First-principles data

According to HSE, trigonal CaAlSiH (No. 156) has a calculated E_gap of 0.89 eV.

According to HSE, tetragonal CdAl₄Sb₄S (No. 82) has a calculated E_gap of 1.67 eV.

At the r²SCAN level, tetragonal TiCuGa₂ (No. 123) shows a calculated E_gap of 0.00 eV.

At the DD-r²SCANH with spin-orbit coupling level, tetragonal ordered Ga₀.₅Al₀.₅Sb (No. 115) shows a calculated E_gap of 0.85 eV.